First-principles data

With PBEsol, we obtain for the Si_P defect (next to 2 P) in HgP4 [P21/c] (substitution level 1/24) (remark: doubtful: it relaxed to a cell whose proportions differ from the given one's by over 8%) a substitution energy of 0.42 eV.

Calculations on the ordered Sn0.5Si0.5O2(0 0 1) surface [P21] (9.4 Å thin film) with HSE06@PBE yield an electron affinity χ of 5.27 eV.

Calculations on ordered Ta0.5Nb0.5P [Pc] with PBEsol yield a heat of formation of -1.07 eV per atom.

Calculations on β-brass (CuZn) [Pm-3m] with PBE yield a density of electronic states g(E) within roughly 0.4 eV on either side of the Fermi level of 0.254 states/eV per atom.